Computed values

Crystal & Case & Method & Remark & Result \\
\hline
gaseous AsCl2Br & name: bromodichloroarsine & G0W0@ωB97X-D3(BJ)//ωB97X-D3(BJ) & not checked against measurements & vertical ionization energy from occupied level 9 (counted from the HOMO, degenerate levels as one) 24.7 eV; vertical ionization energy from occupied level 10 (counted from the HOMO, degenerate levels as one) 25.4 eV; vertical ionization energy from occupied level 11 (counted from the HOMO, degenerate levels as one) 26.7 eV \\
gaseous SiH3(NSi2H6) & name: trisilylamine (TSA) & G0W0@ωB97X-D3(BJ)//ωB97X-D3(BJ) & not checked against measurements & vertical ionization energy from occupied level 9 (counted from the HOMO, degenerate levels as one) 26.2 eV \\
gaseous SeCl(NCO) & name: chloro(isocyanato)selenium & G0W0@ωB97X-D3(BJ)//ωB97X-D3(BJ) & not checked against measurements & vertical ionization energy from occupied level 9 (counted from the HOMO, degenerate levels as one) 22.9 eV; vertical ionization energy from occupied level 10 (counted from the HOMO, degenerate levels as one) 26.6 eV; vertical ionization energy from occupied level 11 (counted from the HOMO, degenerate levels as one) 29.8 eV; vertical ionization energy from occupied level 12 (counted from the HOMO, degenerate levels as one) 34.5 eV \\